DFT results

* PoHgSe$_{2}$ [C2/m, #12], two-dimensional (2D) nanosheet, 1 layer: MGGAC conduction-band effective mass 0.38 m0
* NaK$_{3}$P$_{2}$O$_{6}$F$_{2}$ [P$\bar{3}$m1, #164], v$_{K}^{×}$ center (6-fold site), 28-atom cell: r2SCAN average outward displacement of the defect's nearest neighbors 0.139 Å, largest atomic shift in the host crystal 0.168 Å
* Sc$_{2}$Te$_{3}$ (11$\bar{2}$0) [R$\bar{3}$, #148], 10.6 Å film: PBEsol specific surface energy 0.6 J/m^2
* Al$_{4}$GaAs$_{2}$Sb$_{3}$ [Cm, #8]: r2SCAN a 21.98 Å, lattice parameter b 4.223 Å, c-axis lattice parameter 5.948 Å
* ZnZr$_{4}$N$_{3}$ [P6$_{3}$/mmc, #194]: HSE06 D(E) averaged from about 0.4 eV below to about 0.4 eV above E$_{F}$ 0.306 states/eV per atom
* Hg$_{3}$CdS$_{2}$Te$_{2}$ (11$\bar{2}$0) [R3m, #160], 10.9 Å film: r2SCAN+SOC (remark: doubtful: it includes the strain energy of another functional's geometry) specific surface energy 0.1 J/m^2
* Fe12ZnInGe2 [I4/mmm]: SevenNet-l3i5 (machine-learned potential) incompressibility 181 GPa
* cubic antiperovskite SnBa$_{3}$O, Te$_{Sn}$ center, 1 in 7: r2SCAN+D3(BJ) substitutional energy -1.1 eV
* Cu$_{5}$Pt$_{2}$ (001) [C2/c, #15], 6.8 Å film: r2SCAN mean nearest-neighbour distance 2.504 Å, vertical distance between the film's topmost and bottommost nuclei 6.002 Å, smallest interatomic separation 2.485 Å
* rhombohedral NiLaO$_{3}$, Si$_{Ni}$ center, 1 in 8: r2SCAN+rVV10 (remark: doubtful) spin polarisation in the vicinity of the Fermi level 70.17 %
* ZrSiS$_{4}$ [P2/m, #10]: r2SCAN+D3(BJ) incompressibility 39 GPa
* Li2PbSnS2Se2 [C2], neutral S vacancy, 32-atom cell, from the pure elements: r2SCAN E$_{form}$ 1.6 eV
* Zn$_{3}$S$_{2}$Te [P3m1, #156], I$_{S}$ center (site 1 of 2), 12.5% I: HSE06 computed width of the largest electronic gap close to E$_{F}$ 0.984 eV, computed highest occupied to lowest unoccupied eigenvalue gap 0.000 eV
* FeZr$_{6}$As$_{2}$ [P$\bar{6}$2m, #189]: vdW-DF-cx computed E$_{g}$ 0.0 eV
* Cu7Al6 [R-3m], (10-11) surface, 4.1 Å film: HSE06 (remark: doubtful: it includes the strain energy of another functional's geometry) specific surface energy 1.3 J/m^2
* Zr$_{2}$Hf$_{2}$C [C2/m, #12]: PBEsol D(E) averaged from about 0.4 eV below to about 0.4 eV above E$_{F}$ 0.770 states/eV per atom, G$_{VRH}$ 63.21 GPa, Young's modulus E in the Hill approximation 161.7 GPa, isotropic Poisson ratio (VRH) 0.279, longitudinal wave velocity of the polycrystalline aggregate 4.573 km/s, polycrystalline shear wave velocity 2.531 km/s
* BiY$_{2}$O$_{2}$ [I4/mmm, #139], N$_{O}$ center, 1 in 10: r2SCAN (remark: doubtful) D(E) averaged from about 0.4 eV below to about 0.4 eV above E$_{F}$ 0.135 states/eV per atom
* tetragonal Na2MnSnSe4 [#81], neutral Na vacancy (site 1 of 2), 32-atom simulation cell: rMS-RPBEl computed width of the largest electronic gap close to E$_{F}$ 1.230 eV, computed highest occupied to lowest unoccupied eigenvalue gap 0.000 eV
* Ag$_{2}$BeGeO$_{4}$ [I$\bar{4}$, #82], Pb$_{Ag}$ center (site 2 of 2), 1 in 8: r2SCAN+D3(BJ) computed width of the largest electronic gap close to E$_{F}$ 1.510 eV, computed highest occupied to lowest unoccupied eigenvalue gap 0.000 eV
* GaAl5N4P2 [P3m1], Ge substituting for P (next to 4 Al), 1 in 8: r2SCAN+D3(BJ)-ATM (remark: doubtful) substitutional energy 2.0 eV
* Sn2Si3C4Ge [Imm2], (010) surface, 6.9 Å film: PBEsol electron work function 4.8 eV
* Mo3Co3Al2 [R32], (10-10) surface, 10.0 Å film: r2SCAN+rVV10 electron work function 4.6 eV
* Hf$_{4}$C$_{2}$SiGe [P$\bar{6}$m2, #187]: r2SCAN+D3(BJ) computed E$_{g}$ 0.0 eV
* Ti$_{2}$PbSrO$_{6}$ [C2/m, #12], Ti$_{Sr}^{×}$ center, 40-atom cell: HSE06 computed width of the largest electronic gap close to E$_{F}$ 2.723 eV, computed highest occupied to lowest unoccupied eigenvalue gap 0.703 eV, net magnetic moment of the simulation cell (spin only) 2 μ_B, largest local magnetic moment (spin contribution) 0.635 μ_B; vs experiment: Pb0.5Sr0.5TiO3 (alloy): optical gap = 3.55 eV (film)
* CdMg$_{2}$Te$_{3}$ (010) [Cc, #9], 20.5 Å film: TASK ionization energy 6.1 eV
* PdN$_{2}$O$_{6}$ [P2$_{1}$/c, #14], two-dimensional (2D) nanosheet, 1 layer: rVV10 cleavage energy 0.4 J/m^2
* Al$_{7}$Ni [Fm$\bar{3}$m, #225], v$_{Al}^{×}$ center (next to 10 Al and 2 Ni), 64-atom cell: HSE06 (remark: doubtful) D(E) averaged from about 0.4 eV below to about 0.4 eV above E$_{F}$ 0.388 states/eV per atom
* Sc$_{2}$YN$_{3}$ (100) [Pmmn, #59], 9.7 Å film: optB88-vdW (remark: doubtful: it includes the strain energy of another functional's geometry) specific surface energy 2.6 J/m^2
* MoNbS$_{2}$Se$_{2}$, P$_{S}$ center (next to 1 Mo and 2 Nb) in a sheet, 1 in 12: HSEsol D(E) averaged from about 0.4 eV below to about 0.4 eV above E$_{F}$ 0.300 states/eV per atom
* YAsSe (010) [Pnma, #62], 9.6 Å film: PET-OMAD-S+D3(BJ) (machine-learned potential) specific surface energy 1.7 J/m^2
* CdCa$_{2}$I$_{6}$ [C2/m, #12]: HSE06+D3 volume 41 Å³ per atom
* IrTiO$_{4}$ [Pmn2$_{1}$, #31]: HSE06 (remark: doubtful: the average over energy may be far from the value at the Fermi level itself, and can even change the other way) D(E) averaged from about 0.4 eV below to about 0.4 eV above E$_{F}$ 0.237 states/eV per atom